First-principles data

* Rh4Au2Ni5 (P-1), on the lattice of Co2Rh4Ni5: DFT-PBEsol mean distance to the closest neighbouring atom 2.484 Å, avg. NN distance at the Au site (12 neighbors) 2.568 Å
* KrF3 (P21/c), at 1.5 GPa: r²SCAN+D3(BJ) a-axis lattice constant 5.927 Å, lattice parameter b 6.966 Å, unit-cell parameter c 5.821 Å, mass per unit volume 3.892 g cm⁻³, mean distance to the closest neighbouring atom 1.878 Å, minimum first-shell distance around F 1.865 Å